Computed values

r2SCAN meta-GGA gives TaB2 (P63/mmc) a magnetization M of 0.00 μB/atom.